We ran r2SCAN+rVV10 on a C atom (in C9H23HfN2O; bonded to 2 H, N and C; one of 2 alike) of the adsorbed product of the step O-Hf(NEtMe)3* + iPrOH → O-Hf(NEtMe)2(OiPr)* + HNEtMe (earlier: Hf(NEtMe)4 binds at O-H and loses NEtMe as HNEtMe) on α-cristobalite SiO2 (101) with silanol number αOH = 4.9 nm⁻² (single silanols) (coverage 0.61 per nm²) (remark: the product may have lower forms) and found that its C–H bond length is 1.10 Å, its C–N bond length is 1.46 Å, its internuclear distance of the carbon-carbon bond is 1.53 Å and its vertical position with respect to the top non-H surface atom prior to adsorption is 2.2 Å.
When the surface reaction Rh(CH2CHCH2)(CO)2(ads) + O(ads) → Rh(CH2CHCH)(CO)2(ads) + OH(ads) on Rh(211) is calculated with harmonic transition-state theory on rev-vdW-DF2 (remark: this method missed its lab check on barriers), the log10(kf/s⁻¹) at 200 °C, per site at unit coverages is -1.3, the log10(kf/s⁻¹) at 300 °C, per site at unit coverages is 1.2, the log10(kf/s⁻¹) at 400 °C, per site at unit coverages is 3.0 and the log10 kb (s⁻¹ per site, unit coverages) at 300 °C is -0.5.
When the CoI(CO)2⁻ + CO dissociation channel of gas-phase CoI(CO)3⁻ is calculated with ωB97M-V//ωB97X-D3(BJ) (remark: not checked against measurements; spin-contaminated), the 0 K dissociation energy is 1.13 eV.
When the ligand transfer F* + In(CH3)3 → CH3* + InF(CH3)2, which hands CH3 to a top La atom (originally bonded to 9 F) on LaF3 (0001) (1.33 nm² cell) is calculated with r2SCAN+rVV10 (remark: this method missed its lab check on barriers; no saddle was found), the activation energy Ea, referenced to the adsorbed state is 2.73 eV.
We ran HSE06 on m-phase Hf0.5Zr0.5O2 (P21/c) containing lutetium at 6.25% and tantalum at 6.25% of all cations (stress-free, one quasi-random Hf14Zr14Lu2Ta2O64 cell) (remark: not checked against measurements) and found that its shortest edge length of the pseudo-cubic unit cell is 5.142 Å, its intermediate pseudocubic lattice constant is 5.186 Å and its largest of the three pseudocubic cell lengths is 5.316 Å.
We ran optB86b-vdW on a 5-layer stack of WSe2 in AbA BaB CbC BaB AbA stacking (sites lettered from the bottom, anions in capitals) (remark: not checked against measurements) and found that its lattice constant (fixed at the monolayer value) is 3.297 Å, its interlayer binding energy per interface is 25.13 meV/Å^2, its electrostatic potential of the top vacuum region relative to the bottom one is 0.0 mV and its vertical 2D polarization (up is positive) is 0.000 pC/m.
When the gas-phase reaction SiCl2I2 → SiCl2 + I2 is calculated with r2SCAN-D4//PBE0-D3(BJ) (remark: the same calculation in ωB97M-V missed its lab check on main-group barriers; the saddle lies below the separated products; the program warned about an electronic state), the enthalpy of activation at 298 K for a single step is 292.4 kJ mol⁻¹.
We ran transition-state theory with Eckart tunneling on PW6B95-D3(BJ)//ωB97X-D3(BJ) on the gas-phase formation of NiH(CH2CHCH2) and AlH2(CH2CHCH2) from Ni(CH2CHCH2)2 and AlH3 via ligand exchange (remark: not checked against measurements; in ωB97M-V at 300 °C it's limited by the products' separation, so only an upper bound; overstated, as the saddle lies below the reactants; the pair may be trapped as a complex) and found that its log₁₀ of the second-order rate constant (cm³ molecule⁻¹ s⁻¹) in the infinite-pressure limit at 100 °C is -22.4, its log₁₀ of the second-order rate constant (cm³ molecule⁻¹ s⁻¹) in the infinite-pressure limit at 200 °C is -19.1, its log₁₀ of the second-order rate constant (cm³ molecule⁻¹ s⁻¹) in the infinite-pressure limit at 300 °C is -16.9 and its log₁₀ of the second-order rate constant (cm³ molecule⁻¹ s⁻¹) in the infinite-pressure limit at 400 °C is -15.3.
When the fragmentation pathway [SiClBr2I]⁺ → SiBr2I + [Cl]⁺ (gas phase) is calculated with ωB97M-V//ωB97X-D3(BJ) (remark: not checked against measurements), the 0 K dissociation energy is 7.76 eV.
When one impact of a neutral 36 eV Ar atom on graphite(0001) slab (incident along the normal, aimed at a point 0.1 Å from the highest C atom, on a line that passes 0.10 Å from C at the top and 1.36 Å from C at the top, slab at 0 K, depths below the host's highest atom, negative above it) is calculated with r2SCAN molecular dynamics (remark: one trajectory, not a mean), the kinetic energy of the substrate at t = 64.4 fs is 14.84 eV, the kinetic energy of the substrate at t = 77.8 fs is 12.60 eV, the kinetic energy of the substrate at t = 88.6 fs is 13.99 eV, the kinetic energy of the substrate at t = 99.2 fs is 9.84 eV and the kinetic energy of the substrate at t = 139.9 fs is 12.43 eV.
We ran harmonic transition-state theory on rev-vdW-DF2 on the reaction Ru(Me-amd)2(CO)* → Ru(Me-amd)2* + CO* on Ru(0001) (Me-amd: N,N'-dimethylacetamidinate) (remark: this method missed its lab check on barriers; an earlier saddle may be higher) and found that its log10(kf/s⁻¹) at 200 °C is 10.2, its log10(kf/s⁻¹) at 300 °C is 11.0, its log10(kf/s⁻¹) at 400 °C is 11.5 and its log10 kb (s⁻¹ per site, unit coverages) at 300 °C is 8.8.
We ran LAK ΔSCF on r2SCAN geometries on an In atom (with a share of the trapped electrons; neighbours O at 2.12, 2.24, 2.30, 2.47 and 2.52 Å; nearest metal In at 3.07 Å; 2.64 Å from the defect) at interstitial H (charge -1; as a hydroxyl; nearest metals In at 2.3 Å, Zn at 2.5 Å, In at 2.6 Å, Zn at 2.8 Å and In at 2.9 Å) in amorphous oxide with a metal composition of In:Ga:Zn = 4:2:3 (remark: not checked against measurements; a learned potential made the glass; metals trap two of the electrons, and in HSE06 such forms are almost never as stable as charge +1; includes a lasting rearrangement of the glass; without the cell's charged background, about 0.2 eV higher per unit of positive charge) and found that its In 3d core-level binding energy shift relative to the In average in the defect-free film is -0.18 eV.
When the H_i-S_Al defect pair (S off-center) in cubic Al (aluminium) (Fm-3m) (108-site supercell, 4.40 Å apart, sharing 1 host neighbour, H beside 4 Al, S beside 4 Al) is calculated with RPBE on rescaled r2SCAN geometries (remark: not checked against measurements; takes r2SCAN's k-mesh correction, which is too large for this functional; may include binding to the vacancy beside S), the pair binding energy (positive when binding is favorable) is 0.003 eV.
We ran r2SCAN on r2SCAN+rVV10 geometries on a C atom (bonded to H, N and 2 C; one of 2 alike) of intact adsorbed SiH3(NiPr2) on bare (110) face of RuAl (coverage 1.00 per nm²) (remark: at best metastable, as a reacted form is lower) and found that its ground-state q_Bader(C) is 0.43 e, its net Bader charge of the core-ionized carbon atom, core-hole charge included is -0.68 e, its gain in QTAIM electron population of the adsorbate due to the core hole (exaggerates the charge transfer) is 0.38 and its range of initial-state C 1s core-level shifts among like atoms (max − min) is 0.32 eV.
We ran HSE06 on Cl on Se's site in monoclinic As2Se3 (P21/c) (on the 4e site with 2 As neighbours at a mean 2.41 Å) and found that its nearest-neighbor Cl-As distance (charge state +1) is 2.23 Å, its off-centre displacement of the Cl atom at charge +1 is 0.17 Å, its nearest-neighbor Cl-As distance (charge state 0) is 2.23 Å, its off-centre displacement of the Cl atom at charge 0 is 0.34 Å, its nearest-neighbor Cl-As distance (charge state -1) is 2.21 Å and its off-centre displacement of the Cl atom at charge -1 is 0.39 Å.
When interstitial H in ferroelectric LiNbO3 (R3c) is calculated with HSE06, the nearest-neighbor H-O distance (charge state +1) is 0.97 Å, the nearest-neighbor H-O distance (charge state 0) is 0.97 Å and the nearest-neighbor H-Nb distance (charge state -1) is 1.70 Å.